- Na₂AuAsI₆ (R3, #146): r2SCAN+rVV10 main component V_zz of the EFG tensor at As -0.82 ×10²¹ V/m², η_Q(As) 0.00, abs(C_Q) for As 6.15 MHz, frequency of the uppermost As NQR line 3.08 MHz
- TaAuAl (I4mm, #107): DFT-r2SCAN avg. Bader charge (Ta) 0.31 e, avg. Bader charge (Au) -1.48 e, avg. Bader charge (Al) 1.17 e